an isolated slab with 8 metal-atom layers built from bulk antipolar Pbca HfO2 in the (201) orientation (indices defined for lattice constants 10.0, 5.2, 5.0 Å, nothing adsorbed) was studied in one-shot HSE06 on r2SCAN+rVV10 orbitals and geometries (remark: not checked against measurements; the k-mesh can miss a band edge), where its χ (bulk CBM, two-surface average) equals 1.13 eV.

a freestanding (001)-oriented monoclinic Hf0.5Zr0.5O2 (P21/c) thin film with a thickness of 6 cation layers (alternating Hf and Zr planes, 4 H2O adsorbed per 27 Å² cell on each surface) was studied in one-shot HSE06 on r2SCAN+rVV10 orbitals and geometries (remark: not checked against measurements; some molecules are loosely bound and turn easily; sensitive to the arrangement of H; the k-mesh can miss a band edge), where its E_EA from the bulk CB edge on the high-vacuum-level side of the film equals 1.99 eV and its E_ea relative to the bulk conduction-band edge (face with the lower vacuum energy) equals 0.56 eV.